At the LAK on r²SCAN geometries level, the 24 In atoms in amorphous InGaZnO4 (defect-free, quenched sample 5) (remark: such values missed their lab check, which had only other elements; a learned potential made the glass) shows a mean size of the quadrupole coupling C_Q of ¹¹⁵In (over all) of 183 MHz, a mean size of the quadrupole coupling C_Q of ¹¹⁵In (over the 12 bonded to 5 O) of 176 MHz and a mean size of the quadrupole coupling C_Q of ¹¹⁵In (over the 11 bonded to 6 O) of 186 MHz.